According to r²SCAN+rVV10, monoclinic Y10Sb3Se7 [C2/m, No. 12] has a ⟨q_Bader⟩(Y) of 1.71 e, a ⟨q_Bader⟩(Sb) of -1.90 e and a ⟨q_Bader⟩(Se) of -1.62 e.
At the r²SCAN level, tetragonal Hf2Nb2Rh [I4/mmm, No. 139] shows a ⟨q_Bader⟩(Hf) of 1.12 e, a ⟨q_Bader⟩(Nb) of -0.28 e and a ⟨q_Bader⟩(Rh) of -1.68 e.